| Crystal | Space group | Case | Functional | Result |
|---|---|---|---|---|
| CeLi2Zn3 | #191 | - | PBEsol | density 5.726 g/cm^3; average nearest-neighbor distance 2.685 Å; a 5.233 Å; lattice constant c 4.281 Å; mean bond length between the Li site and its 6 nearest neighbours 2.620 Å |
| Ni7Cd | #225 | - | PBEsol | density 9.538 g/cm^3; average nearest-neighbor distance 2.525 Å; a 7.143 Å; mean bond length between the Cd site and its 12 nearest neighbours 2.525 Å |
| Ga7AlTe8 | P3m1 | - | r2SCAN+D3(BJ) | density 5.222 g/cm^3; average nearest-neighbor distance 2.551 Å; a 4.071 Å; lattice constant c 34.03 Å; mean bond length between the Te site and its 3 nearest neighbours 2.665 Å |
| NbW2S5Se | #156 | - | r2SCAN+rVV10 | density 6.830 g/cm^3; average nearest-neighbor distance 2.450 Å; a 3.298 Å; lattice constant c 18.06 Å; mean bond length between the W site and its 6 nearest neighbours 2.428 Å |
| Lu2Co3NiSi4 | #72 | Ibam order with 25% unlike pairs | r²SCAN | density 8.299 g/cm^3; average nearest-neighbor distance 2.380 Å; a 9.617 Å; unit-cell parameter b 10.74 Å; lattice constant c 5.405 Å |
| Ir3PtAl4 | #166 | - | r²SCAN | density 13.33 g/cm^3; average nearest-neighbor distance 2.589 Å; a 4.262 Å; lattice constant c 20.89 Å; mean first-shell distance at the Ir site 2.743 Å |
| Fe4Pt | I4/m | - | PBEsol | density 11.48 g/cm^3; average nearest-neighbor distance 2.476 Å; a 6.521 Å; lattice constant c 2.848 Å; mean bond length between the Pt site and its 14 nearest neighbours 2.694 Å |
| SrPd2SnP | #107 | - | r²SCAN | density 7.240 g/cm^3; average nearest-neighbor distance 2.668 Å; a 4.459 Å; lattice constant c 10.39 Å; mean bond length between the Sn site and its 5 nearest neighbours 2.671 Å |
| HfMoSi2C4 | #156 | - | r²SCAN | density 6.357 g/cm^3; average nearest-neighbor distance 1.946 Å; a 3.222 Å; lattice constant c 11.00 Å; mean bond length between the Hf site and its 4 nearest neighbours 2.116 Å |
| Cs2Sc2As2O | #139 | - | r2SCAN+rVV10 | density 4.715 g/cm^3; average nearest-neighbor distance 2.733 Å; a 4.381 Å; lattice constant c 19.14 Å; mean bond length between the Cs site and its 14 nearest neighbours 3.897 Å |
| K2AgAuSe2 | #187 | - | r²SCAN | density 5.492 g/cm^3; average nearest-neighbor distance 2.894 Å; a 4.501 Å; lattice constant c 9.323 Å; mean bond length between the Se site and its 3 nearest neighbours 2.599 Å |
| Al3B2P5 | #119 | - | HSE06 | density 2.579 g/cm^3; average nearest-neighbor distance 2.188 Å; a 3.548 Å; lattice constant c 26.33 Å; mean bond length between the P site and its 4 nearest neighbours 2.215 Å |